{"formula": "Sn_3 cluster on low-cristobalite SiO₂(101) with 4.9 single silanol groups per square nanometre", "case": "adsorbed without reacting with the surface", "xc": "r2SCAN+rVV10", "remark": "this method missed its lab check; may include a change of the surface itself; the flat form isn't level", "energy of the heaped or upright form less the flat-lying form [eV]": 0.08}
{"formula": "Mn_3 on 2D hexagonal BN (monolayer)", "case": "adsorbed without reacting with the surface", "xc": "rev-vdW-DF2", "remark": "the same calculation in r2SCAN+rVV10 missed its lab check", "energy of the heaped or upright form less the flat-lying form [eV]": -0.07}
{"formula": "a 3-atom W cluster on bare α-Al2O3(0001)", "case": "unreacted with the surface", "xc": "r2SCAN+rVV10", "remark": "this method missed its lab check; the flat form isn't level", "energy of the heaped or upright form less the flat-lying form [eV]": 0.40}
{"formula": "Co_5 cluster on TiN(111) with F at 100% of the next-layer N sites", "case": "adsorbed without reacting with the surface", "xc": "r2SCAN+rVV10", "remark": "this method missed its lab check; rests on an intact structure that is metastable against reacting with the surface; an idealized termination", "energy of the heaped or upright form less the flat-lying form [eV]": -0.48}
{"formula": "clean distorted cubic TaN(100) surface with an adsorbed Ag_6 cluster", "case": "adsorbed without reacting with the surface", "xc": "RPBE", "remark": "the same calculation in r2SCAN+rVV10 missed its lab check; a soft, vacancy-free slab, unlike the real crystal", "energy of the heaped or upright form less the flat-lying form [eV]": 0.27}
{"formula": "Cu_n cluster (n = 3) adsorbed on a 1T-phase PtSe₂ monolayer", "case": "adsorbed without reacting with the surface", "xc": "DFT-PBEsol", "remark": "the same calculation in r2SCAN+rVV10 missed its lab check; rests on an intact structure that is metastable against reacting with the surface", "energy of the heaped or upright form less the flat-lying form [eV]": -0.06}
{"formula": "6-atom tungsten cluster supported on bare β-Si₃N₄(0001)", "case": "adsorbed without reacting with the surface", "xc": "HSE06+D3(BJ)//r2SCAN+rVV10", "remark": "the same calculation in r2SCAN+rVV10 missed its lab check; rests on an intact structure that is metastable against reacting with the surface; the program warned about an electronic state; the surface is metastable, as it has a lower form; the flat form isn't level", "energy of the heaped or upright form less the flat-lying form [eV]": -0.65}
{"formula": "4-atom Al cluster on Ru(0001), with a full layer of H in fcc hollows", "case": "adsorbed without reacting with the surface", "xc": "r2SCAN+rVV10", "remark": "this method missed its lab check; a larger cell may hold a lower, longer shape; rests on an intact structure that is metastable against reacting with the surface", "energy of the heaped or upright form less the flat-lying form [eV]": 0.33}
{"formula": "Ir_3 cluster on graphene", "case": "adsorbed without reacting with the surface", "xc": "DFT-PBEsol", "remark": "the same calculation in r2SCAN+rVV10 missed its lab check", "energy of the heaped or upright form less the flat-lying form [eV]": -0.03}
{"formula": "a 6-atom Ag cluster on monolayer 1T-HfS2", "case": "unreacted with the surface", "xc": "HSE06+D3(BJ)//r2SCAN+rVV10", "remark": "the same calculation in r2SCAN+rVV10 missed its lab check; the program warned about an electronic state", "energy of the heaped or upright form less the flat-lying form [eV]": -0.40}
{"formula": "Al_4 on bare Ge(100)-p(2×2) with tilted (buckled) dimers", "case": "adsorbed without reacting with the surface", "xc": "rev-vdW-DF2", "remark": "the same calculation in r2SCAN+rVV10 missed its lab check; an atom lies within the surface", "energy of the heaped or upright form less the flat-lying form [eV]": 0.79}
{"formula": "Sn_6 on bare Si(100)-p(2×2) with tilted (buckled) dimers", "case": "adsorbed without reacting with the surface", "xc": "r2SCAN+rVV10", "remark": "this method missed its lab check; a larger cell may hold a lower, longer shape; the flat form isn't level", "energy of the heaped or upright form less the flat-lying form [eV]": 0.52}
{"formula": "antimony cluster (n = 6) on a monolayer MoS₂ support", "case": "adsorbed without reacting with the surface", "xc": "r2SCAN+rVV10", "remark": "this method missed its lab check; the flat form isn't level", "energy of the heaped or upright form less the flat-lying form [eV]": -1.89}
{"formula": "6-atom iridium nucleus on the clean TiC(100) surface", "case": "adsorbed without reacting with the surface", "xc": "r2SCAN+rVV10", "remark": "this method missed its lab check; a larger cell may hold a lower, longer shape", "energy of the heaped or upright form less the flat-lying form [eV]": 0.98}
{"formula": "a 3-atom Cu cluster on W(110)", "case": "unreacted with the surface", "xc": "DFT-PBEsol", "remark": "the same calculation in r2SCAN+rVV10 missed its lab check", "energy of the heaped or upright form less the flat-lying form [eV]": 1.68}
{"formula": "Al6 cluster on Cu(111)", "case": "adsorbed without reacting with the surface", "xc": "RPBE", "remark": "the same calculation in r2SCAN+rVV10 missed its lab check; a larger cell may hold a lower, longer shape", "energy of the heaped or upright form less the flat-lying form [eV]": 0.91}
{"formula": "a 4-atom Bi cluster on bare AlN(10-10)", "case": "unreacted with the surface", "xc": "rev-vdW-DF2", "remark": "the same calculation in r2SCAN+rVV10 missed its lab check", "energy of the heaped or upright form less the flat-lying form [eV]": 0.92}
{"formula": "5-atom nickel cluster supported on bare β-Mo₂N(001)", "case": "adsorbed without reacting with the surface", "xc": "DFT-PBEsol", "remark": "the same calculation in r2SCAN+rVV10 missed its lab check; the flat form isn't level", "energy of the heaped or upright form less the flat-lying form [eV]": 0.69}
{"formula": "3-atom molybdenum nucleus on the clean RuAl(110) surface", "case": "adsorbed without reacting with the surface", "xc": "r2SCAN+rVV10", "remark": "this method missed its lab check; the program warned about an electronic state; the slab's magnetism may be an artefact", "energy of the heaped or upright form less the flat-lying form [eV]": 2.48}
{"formula": "titanium cluster (n = 6) on a monolayer WS₂ support", "case": "adsorbed without reacting with the surface", "xc": "DFT-PBEsol", "remark": "the same calculation in r2SCAN+rVV10 missed its lab check; rests on an intact structure that is metastable against reacting with the surface", "energy of the heaped or upright form less the flat-lying form [eV]": 0.24}
{"formula": "a 3-atom Rh cluster on bare monoclinic HfO2(-111)", "case": "unreacted with the surface", "xc": "DFT-PBEsol", "remark": "the same calculation in r2SCAN+rVV10 missed its lab check", "energy of the heaped or upright form less the flat-lying form [eV]": 0.13}
{"formula": "cobalt cluster (n = 4) on a monolayer WSe₂ support", "case": "adsorbed without reacting with the surface", "xc": "r2SCAN+rVV10", "remark": "this method missed its lab check; rests on an intact structure that is metastable against reacting with the surface; the flat form isn't level", "energy of the heaped or upright form less the flat-lying form [eV]": -0.42}
{"formula": "a 3-atom Cu cluster on monolayer MoSe2", "case": "unreacted with the surface", "xc": "rev-vdW-DF2", "remark": "the same calculation in r2SCAN+rVV10 missed its lab check", "energy of the heaped or upright form less the flat-lying form [eV]": -0.26}